DFT results

## RbCaReO5 [Cmcm]
r2SCAN meta-GGA results
dominant facet family's share of the equilibrium crystal shape (ECS) area: 74 %
equilibrium crystal shape (ECS) flatness: 6.65
elongation of the Wulff shape: 1
formation energy of a 5 nm nanoparticle: -2.293 eV per atom

## trigonal Cd₂GeI₆ [P-3m1, no. 164]
r²SCAN+D4 results
dominant facet family's share of the equilibrium crystal shape (ECS) area: 44 %
equilibrium crystal shape (ECS) flatness: 2.18
elongation of the Wulff shape: 1

## orthorhombic ordered Hf₀.₂₅Ti₀.₇₅N [Cmmm, no. 65]
r2SCAN meta-GGA results
remark: 100% if the elements aren't told apart
dominant facet family's share of the equilibrium crystal shape (ECS) area: 67 %

## orthorhombic ULiCsSe₃ [Cmcm, no. 63]
r²SCAN+rVV10 results
dominant facet family's share of the equilibrium crystal shape (ECS) area: 37 %
elongation of the Wulff shape: 1.19

## trigonal Sc₂RbB₂O₂ [P-3m1, no. 164]
r2SCAN meta-GGA results
dominant facet family's share of the equilibrium crystal shape (ECS) area: 73 %
elongation of the Wulff shape: 1
Wulff shape sphericity Ψ: 0.53

## tetragonal Gd₄PbSe₃ [I4/mmm, no. 139]
r²SCAN+rVV10 results
remark: 100% if the elements aren't told apart
dominant facet family's share of the equilibrium crystal shape (ECS) area: 68 %

## orthorhombic Ti₄Pb₅O₁₃ [Pmmn, no. 59]
r²SCAN+rVV10 results
dominant facet family's share of the equilibrium crystal shape (ECS) area: 49 %
Wulff shape sphericity Ψ: 0.82

## orthorhombic AuBaC₆ [Immm, no. 71]
r²SCAN+rVV10 results
dominant facet family's share of the equilibrium crystal shape (ECS) area: 73 %
area-weighted mean surface energy from the Wulff construction: 0.77 J/m2
formation energy of a 5 nm nanoparticle: -0.047 eV per atom
Wulff shape sphericity Ψ: 0.58

## monoclinic Ba₂B₂O₅ [P2₁, no. 4]
r2SCAN meta-GGA results
dominant facet family's share of the equilibrium crystal shape (ECS) area: 43 %
equilibrium crystal shape (ECS) flatness: 1.86

## monoclinic Nb₈Ba₅TlKO₂₆ [P2, no. 3]
r2SCAN meta-GGA results
dominant facet family's share of the equilibrium crystal shape (ECS) area: 82 %
elongation of the Wulff shape: 1

## tetragonal Cu₉Te [P4/nmm, no. 129]
r2SCAN meta-GGA results
dominant facet family's share of the equilibrium crystal shape (ECS) area: 89 %
elongation of the Wulff shape: 1

## RbNa2Li9Si12O30 [C2/m]
r²SCAN+rVV10 results
dominant facet family's share of the equilibrium crystal shape (ECS) area: 64 %